Computed values

Formula	Symmetry	Method	Result
Sr2Pd3ZnGa4	P-4m2	DFT (r2SCAN)	ε2 at 0.5 eV excluding the intraband (Drude) term 82; ε2 at 0.75 eV excluding the intraband (Drude) term 52; ε2 at 1 eV excluding the intraband (Drude) term 35; ε2 at 1.25 eV excluding the intraband (Drude) term 27; ε2 at 1.5 eV excluding the intraband (Drude) term 19; ε2 at 2 eV excluding the intraband (Drude) term 12
PdAu2Bi2	C2/m	DFT (r2SCAN)	ε2 at 0.5 eV excluding the intraband (Drude) term 103; ε2 at 0.75 eV excluding the intraband (Drude) term 83; ε2 at 1 eV excluding the intraband (Drude) term 55; ε2 at 1.25 eV excluding the intraband (Drude) term 46; ε2 at 1.5 eV excluding the intraband (Drude) term 37; ε2 at 2 eV excluding the intraband (Drude) term 23
PdCu3Au3	R-3	DFT (r2SCAN)	ε2 at 3 eV excluding the intraband (Drude) term 8.9; ε2 at 5 eV excluding the intraband (Drude) term 5.0
Ca2Ag2Al	Immm	DFT (r2SCAN)	ε2 at 0.5 eV excluding the intraband (Drude) term 55; ε2 at 0.75 eV excluding the intraband (Drude) term 78; ε2 at 1 eV excluding the intraband (Drude) term 41; ε2 at 1.25 eV excluding the intraband (Drude) term 33; ε2 at 1.5 eV excluding the intraband (Drude) term 17; ε2 at 2 eV excluding the intraband (Drude) term 9.1